Simulation summary

bare C54-phase TiSi2(001), Ta atom (bonded to 5 N) of intact adsorbed Ta(NMe2)5, areal coverage of 0.64 per square nanometer / PBEsol ΔSCF on r2SCAN+rVV10 geometries (remark: its lab check passed, but had no case like this; the thin slab distorts; the surface is metastable, as it has a lower form; its calibration, in a metal, may not carry over; at best metastable, as a reacted form is lower; a charge-transfer final state, so the main line may lie higher; less sure for a transition metal in a compound) / Ta 4f7/2 binding energy (referenced to the Fermi level, calibrated to one measured line): 24.48 eV
adsorbate-free cubic-phase TaN(100) with structural distortion, surface Ta atom (bonded to 4 N, and to C of the adsorbate; 0.7 Å below the adsorbate-free surface's top heavy atom; one of 2 alike) beside reacted CF2 (split into C (on N and Ta) and 2 × F (on Ta)), areal coverage of 0.65 per square nanometer / r2SCAN ΔSCF on r2SCAN+rVV10 geometries (remark: its lab check passed, but had no case like this; the thin slab distorts; the surface is metastable, as it has a lower form; the slab is probably too thin, so it may be 0.4 eV off; its calibration, in a metal, may not carry over; other products may be lower) / Ta 4f7/2 binding energy (referenced to the Fermi level, calibrated to one measured line): 23.63 eV
bare Ta(110) surface, surface Ta atom (bonded to H and 10 Ta, and to C of the adsorbate; level with the adsorbate-free surface's top heavy atom; one of 2 alike) beside intact adsorbed aniline, areal coverage of 0.81 per square nanometer / r2SCAN ΔSCF on r2SCAN+rVV10 geometries (remark: its lab check passed, but had no case like this) / Ta 4f7/2 binding energy (referenced to the Fermi level, calibrated to one measured line): 22.01 eV / Ta 4f7/2 BE shift from the substrate signal: 0.44 eV / initial-state term of ΔEB(Ta 4f7/2) relative to the substrate line: 0.56 eV / final-state term of ΔEB(Ta 4f7/2) relative to the substrate peak: -0.12 eV
dehydrated a-SiO2 surface carrying free OH groups (1.4 per nm²) alongside strained, exposed Si atoms, Ta atom (bonded to 5 N, and to O of the surface) of intact adsorbed Ta(NMe2)5, areal coverage of 0.69 per square nanometer / r2SCAN ΔSCF on r2SCAN+rVV10 geometries (remark: its lab check passed, but had no case like this; one small patch, and a learned potential made the glass; the surface is metastable, as it has a lower form; its calibration, in a metal, may not carry over; at best metastable, as a reacted form is lower; less sure for a transition metal in a compound) / BE(Ta 4f7/2) relative to E_vac of the surface prior to adsorption (single-line experimental calibration): 31.36 eV